Formula  Space group  Method  Remark  Formation enthalpy [eV atom⁻¹]
InGa4AlN6  P3m1  DFT-LDA  doubtful: it includes the strain energy of another functional's geometry  -0.80
cubic SnGeO4  F-43m, #216  MS2  doubtful: it includes the strain energy of another functional's geometry  -1.45
trigonal Ag3Ca3As2P  P3, #143  PBE+D3  doubtful: it includes the strain energy of another functional's geometry  -0.87
TaPI  P-6m2  SevenNet-l3i5 (machine-learned potential)  doubtful: it includes the strain energy of another functional's geometry  -0.23
rhombohedral AuAg2CuIn intermetallic  R3m, #160  revTPSS  doubtful: it includes the strain energy of another functional's geometry  0.08
tetragonal tantalum vanadium oxide (TaVO5)  I4mm, #107  DFT (PBEsol)  -  -2.45
monoclinic zirconium tin selenide (Zr2Sn3Se10)  C2/m, #12  PBE+D3(BJ)  -  -0.70
BiSb3SeTe5  Cm  PBEsol+D3(BJ)  doubtful: it includes the strain energy of another functional's geometry  -0.13
orthorhombic NbGeO4  Cmmm, #65  MACE-MPA-0 (machine-learned potential)  -  -2.16
HfZrGe2O8  C222  DFT (PBE)  -  -2.42
tetragonal NiFe2Co intermetallic  I4/mmm, #139  DFT (PBEsol)  -  0.01
trigonal SnBaCO  P3m1, #156  DFT (PBE)  doubtful: it includes the strain energy of another functional's geometry  -0.49